r²SCAN+rVV10 predicts that H6 O6 Pb1 Rb2 (space group R-3, #148) has a magnetization M of 0.0 μB per atom.
r²SCAN predicts that AgCuSe (space group P4/nmm) has a magnetization M of 0.0 μB per atom.
r²SCAN+D4 predicts that F2 S2 (space group C2, #5) has a magnetization M of 0.0 μB per atom.
r²SCANh predicts that pyrite-type ZnSe2 has a magnetization M of 0.0 μB per atom.